MnAu4Zn2 in I4/mmm | r2SCAN meta-GGA | shortest Au–Zn distance: 2.73 angstrom | shortest Mn–Au distance: 2.73 angstrom
PdSnGe in No. 216 | r2SCAN meta-GGA | shortest Pd–Ge distance: 2.71 angstrom | shortest Pd–Sn distance: 2.71 angstrom
Na₃Sr₂EuBiSb₂ in No. 38 | r2SCAN+rVV10 | shortest Na–Bi distance: 3.14 angstrom | shortest Na–Sb distance: 3.15 angstrom | shortest Eu–Bi distance: 3.42 angstrom | shortest Sr–Sb distance: 3.46 angstrom
Na₄NdHo₃Te₈ in No. 166 | r2SCAN+rVV10 | shortest Ho–Te distance: 3.07 angstrom | shortest Nd–Te distance: 3.14 angstrom | shortest Na–Te distance: 3.16 angstrom
TiNb₃In₂C₂ in No. 156 | r2SCAN meta-GGA | shortest Ti–C distance: 2.12 angstrom | shortest Nb–C distance: 2.18 angstrom | shortest Ti–In distance: 3.01 angstrom | shortest Nb–In distance: 3.04 angstrom
MgVRh₄Ga₂ in No. 123 | r2SCAN meta-GGA | shortest Rh–Ga distance: 2.59 angstrom | shortest V–Rh distance: 2.59 angstrom | shortest Mg–Rh distance: 2.64 angstrom
ScFeOs in Imma | r2SCAN meta-GGA | dNN(Fe–Fe): 2.52 angstrom | shortest Fe–Os distance: 2.56 angstrom | shortest Sc–Os distance: 2.98 angstrom
FeNi6Sn in P-6m2 | r2SCAN meta-GGA | dNN(Ni–Ni): 2.43 angstrom | shortest Fe–Ni distance: 2.55 angstrom | shortest Ni–Sn distance: 2.56 angstrom
Ca₂RhCuIn in No. 44 | r2SCAN meta-GGA | shortest Rh–Cu distance: 2.56 angstrom | shortest Rh–In distance: 2.68 angstrom | shortest Ca–Cu distance: 3.07 angstrom
CsTl2AsO4 in Imm2 | r2SCAN meta-GGA | shortest As–O distance: 1.70 angstrom | shortest Tl–O distance: 2.50 angstrom | shortest Cs–O distance: 2.98 angstrom
Li₂CuF₆ in No. 58 | r2SCAN meta-GGA | shortest Cu–F distance: 1.75 angstrom | shortest Li–F distance: 1.92 angstrom
TlGeTaS₅ in No. 2 | r2SCAN meta-GGA | shortest Ge–S distance: 2.19 angstrom | shortest Ta–S distance: 2.31 angstrom | shortest Tl–S distance: 3.15 angstrom
Ca(AsF₃)(AsF₆)₂ in No. 19 | r2SCAN meta-GGA | shortest As–F distance: 1.70 angstrom | shortest Ca–F distance: 2.30 angstrom
CaPdPb in P-62m | r2SCAN meta-GGA | shortest Pd–Pb distance: 2.89 angstrom | shortest Ca–Pd distance: 3.10 angstrom
CsFe(SeO4)2 in P-3m1 | r2SCAN+U | shortest Se–O distance: 1.61 angstrom | shortest Fe–O distance: 1.99 angstrom | shortest Cs–O distance: 3.25 angstrom
Rb₂RhSe₂ in No. 71 | r2SCAN+rVV10 | shortest Rh–Se distance: 2.47 angstrom | shortest Rb–Se distance: 3.48 angstrom